Simulation summary

Formula; Space group; System; Functional; Remark; Result
BeZn4S5; I-4m2; (100) surface, 7.4 Å film; sX-LDA; -; calculated E_gap 3.6 eV
SrAl2Te4; I422; (100) surface, 4.1 Å film; r2SCAN; -; calculated minimum direct energy gap 2.613 eV
NiCu₃Al₃; R3m; -; optPBE-vdW; -; electronic density of states near the Fermi level (within about 0.2 eV) 0.333 states/eV per atom
24R-SiC; R3m; Pd substituting for Si (site 6 of 8), 12.5% Pd; LDA; doubtful; "total magnetic moment per cell 0.272 μB; maximum local spin moment 0.063 μB"
Hf₂Zr₂NbN₅; I4mm; P atom occupying a N lattice site (P(N)) (next to 4 Hf and 2 Zr), 1/25 substitution; HSE12s; -; electronic density of states near the Fermi level (within about 0.4 eV) 0.257 states/eV per atom
IrB; P-6m2; -; HSE06; -; calculated E_gap 0.0 eV
IrCuAl₂; Fm-3m; neutral vacant Al site (Va(Al)), 32-atom host supercell, chemical potentials taken from the elemental phases; HSE06; doubtful: it includes the strain energy of another functional's geometry; formation enthalpy 1.9 eV
CsRbTlCl5; Imm2; -; r2SCANh; doubtful: it includes the strain energy of another functional's geometry; Cs₂TlCl₅–Rb₂TlCl₅ mixing energy (I4mm endmembers as reference) 2.164 meV/atom